Calculations on SrAgAl (space group P2₁/c) with DFT-r2SCAN yield a states at the Fermi level of 0.45 per eV per atom.

With DFT-r2SCAN, we obtain for Ba4CuZn2Si20 (space group Ama2) a states at the Fermi level of 0.18 per eV per atom.

With DFT-r2SCAN, we obtain for rock-salt YP (space group Fm-3m) a states at the Fermi level of 0.073 per eV per atom.

Calculations on Fe₅CoIr₆ (space group C2/m) with DFT-r2SCAN yield a states at the Fermi level of 0.56 per eV per atom.

Calculations on Zr6RuAl2 (space group P-62m) with DFT-r2SCAN yield a states at the Fermi level of 1.05 per eV per atom.

With DFT-r2SCAN, we obtain for Rh2TiGa (space group Fm-3m) a states at the Fermi level of 0.73 per eV per atom.

Calculations on RuRh6Ga (space group P4/mmm) with DFT-r2SCAN yield a states at the Fermi level of 0.72 per eV per atom.

Calculations on Au₃Sn₄As (space group Cmmm) with DFT-r2SCAN yield a states at the Fermi level of 0.41 per eV per atom.

Calculations on Ti₂MoRu (space group P4/mmm) with DFT-r2SCAN yield a states at the Fermi level of 0.89 per eV per atom.

With DFT-r2SCAN, we obtain for BaCo₆As₄ (space group I4/mmm) a states at the Fermi level of 0.43 per eV per atom.

With r2SCAN+rVV10, we obtain for Ac₄ThP₅ (space group I4/m) a states at the Fermi level of 0.23 per eV per atom.

Calculations on Nb₂Fe₃Ga (space group P6₃/mmc) with DFT-r2SCAN yield a states at the Fermi level of 0.98 per eV per atom.